Task: estimate the SevenNet-0 (machine-learned potential) result for tetragonal Y$_3$Pd$_2$Al [P4/mmm].
Answer: enthalpy of formation -0.74 eV atom⁻¹

Task: estimate the PET-OMat-S (machine-learned potential) result for tetragonal Cd$_7$STe$_6$ [I-4m2].
Answer: enthalpy of formation -0.47 eV atom⁻¹

Task: estimate the PET-OMat-S (machine-learned potential) result for tetragonal PrIrSi [P4/nmm].
Answer: enthalpy of formation -0.92 eV atom⁻¹

Q: What does GGA-PBEsol give for Ag2ZnCl4 [Aem2]?
A: The enthalpy of formation is -0.70 eV atom⁻¹.

Task: estimate the HSE result for orthorhombic MgSbF$_5$ [Immm].
Answer: enthalpy of formation -2.81 eV atom⁻¹

Task: estimate the GGA-PBEsol result for ZnGeSb2 [R3m].
Answer: enthalpy of formation 0.06 eV atom⁻¹

Q: What does HSE06+D3(BJ) give for Ge5S2Se4Te4 [P3m1] (remark: doubtful: it includes the strain energy of another functional's geometry)?
A: The enthalpy of formation is -0.06 eV atom⁻¹.

Task: estimate the GGA-PBEsol result for Ga4AlP3Sb2 [Imm2].
Answer: enthalpy of formation -0.24 eV atom⁻¹